{"compound": "Cd2Zn2S3Se", "space_group": "R3m", "method": "DFT-LDA", "hole mass (harmonic mean over directions) [m_e]": 0.278}
{"compound": "CdAt2", "space_group": "Fdd2", "method": "optPBE-vdW", "hole mass (harmonic mean over directions) [m_e]": 0.412}